- the gas-phase protolysis Ta(CH3)3Cl2 + N2H4 → Ta(NH2NH)(CH3)3Cl + HCl: transition-state theory with Eckart tunneling on PW6B95-D3(BJ)//ωB97X-D3(BJ) (remark: the same calculation in ωB97M-V missed its lab check on rates; one step's saddle wasn't found in DFT) log₁₀[k∞(100 °C)/(cm³ molec⁻¹ s⁻¹)] -15.3, log₁₀[k∞(200 °C)/(cm³ molec⁻¹ s⁻¹)] -15.1, log₁₀[k∞(300 °C)/(cm³ molec⁻¹ s⁻¹)] -15.0, log₁₀[k∞(400 °C)/(cm³ molec⁻¹ s⁻¹)] -14.8